First-principles data

compound; symmetry; case; method; remark; isotropic hyperfine coupling constant a_iso for ¹¹⁵In [MHz]; b(¹¹⁵In) (A∥ = a + 2b) [MHz]
bixbyite In2O3; Ia-3, No. 206; Mo–F defect pair (Mo_In–F_i), charge 0, spin 1, on the In site with 6 O at a mean 2.19 Å, about C1 symmetry, nucleus: In with 6 O at 2.17 to 2.22 Å, 3.39 Å from the atom with the most spin; PBEsol on HSE06 geometries; the isotropic part lacks core polarization; 172; 1.75